First-principles data

r2SCAN+rVV10 predicts that an isolated Au adatom on W(110) under 1.5% biaxial tensile strain has a distance to the nearest W atom (at the easiest hop's saddle) of 2.62 Å, a height above the clean surface's outermost atom (at the easiest hop's saddle) of 2.19 Å, a Bader charge (at the easiest hop's saddle) of -0.52 e and a magnitude of its Hirshfeld spin moment (at the easiest hop's saddle) of 0.00 μB.